Simulation summary

With rev-vdW-DF2, we obtain for the conversion of MoBr4(g) + 4/3 (CH3)3CNH2(g) to Mo(s) + 4/3 CH3C(CH2)CH3(g) + 2/3 N2(g) + 4 HBr(g) (remark: this method missed its lab check, putting depositions too far uphill) an electronic energy of reaction of 2.87 eV, a ΔG_rxn (200 °C, each gas at 1 bar) of -0.08 eV, a ΔG_rxn (300 °C, each gas at 1 bar) of -0.58 eV and a ΔG_rxn (400 °C, each gas at 1 bar) of -1.08 eV.
With RPBE//rev-vdW-DF2, we obtain for the reaction Ru(dmpd)2(g) + 14 O2(g) → Ru(s) + 14 CO2(g) + 11 H2(g) (dmpd: 2,4-dimethylpentadienyl) (remark: this method missed its lab check, putting depositions too far uphill) an electronic energy of reaction of -54.07 eV, a ΔG_rxn (200 °C, each gas at 1 bar) of -61.23 eV, a ΔG_rxn (300 °C, each gas at 1 bar) of -62.38 eV and a ΔG_rxn (400 °C, each gas at 1 bar) of -63.57 eV.
Calculations on the reaction Rh(hfac)(CO)2(g) + 7 H2O(g) → Rh(s) + CF3CHO(g) + 5 CO2(g) + 11/2 H2(g) + 3 HF(g) (hfac: hexafluoroacetylacetonate) with r²SCAN+rVV10//rev-vdW-DF2 (remark: this method missed its lab check, putting depositions too far uphill) yield an electronic energy of reaction of 1.38 eV, a ΔG_rxn (200 °C, each gas at 1 bar) of -3.61 eV, a ΔG_rxn (300 °C, each gas at 1 bar) of -4.41 eV and a ΔG_rxn (400 °C, each gas at 1 bar) of -5.22 eV.
Calculations on the reaction Ir(MeCp)(cod)(g) + 9/2 chd(g) → Ir(s) + 9/2 C6H6(g) + 7 C2H4(g) (chd: 1,3-cyclohexadiene, cod: 1,5-cyclooctadiene) with r²SCAN+rVV10//rev-vdW-DF2 (remark: this method missed its lab check, putting depositions too far uphill) yield an electronic energy of reaction of 1.14 eV, a ΔG_rxn (200 °C, each gas at 1 bar) of -4.05 eV, a ΔG_rxn (300 °C, each gas at 1 bar) of -5.03 eV and a ΔG_rxn (400 °C, each gas at 1 bar) of -6.00 eV.
Calculations on the reaction Co(CH2CHCH2)(CO)3(g) + 2 SiH4(g) → CoSi2(s) + CH3CHCH2(g) + 3 CO(g) + 7/2 H2(g) with rev-vdW-DF2 (remark: this method missed its lab check, putting depositions too far uphill) yield an electronic energy of reaction of 0.24 eV, a ΔG_rxn (200 °C, each gas at 1 bar) of -2.68 eV, a ΔG_rxn (300 °C, each gas at 1 bar) of -3.24 eV and a ΔG_rxn (400 °C, each gas at 1 bar) of -3.81 eV.